Computed values

Hf3Ge2 [P4/mbm] (element: Ge) was studied in PBEsol, harmonic, where its 1D u<sub>rms</sub> (Ge, 298 K, PBEsol) equals 0.064 Å.

MgAl<sub>2</sub>Ge<sub>2</sub> [P-3m1] (element: Ge) was studied in PBEsol, harmonic, where its 1D u<sub>rms</sub> (Ge, 298 K, PBEsol) equals 0.105 Å.

Within PBEsol, harmonic, ScGe [Cmcm] (element: Ge) is found to have a 1D u<sub>rms</sub> (Ge, 298 K, PBEsol) of 0.076 Å.

Zr<sub>3</sub>Ge<sub>2</sub> [P4/mbm] (element: Ge) was studied in PBEsol, harmonic, where its 1D u<sub>rms</sub> (Ge, 298 K, PBEsol) equals 0.065 Å.